Calculated properties

Formula; Functional; Work of separation [J/m²]; Shortest nearest-neighbour distance across the interface [Å]; Junction contact potential [eV]
cubic Na(110)/cubic HoHg(110) interface; r2SCAN+rVV10; 0.953; 3.21; -0.896
TaN(10-11) [P-62m]/cubic ZrN(100) interface; r2SCAN+rVV10; 2.18; 2.16; 1.95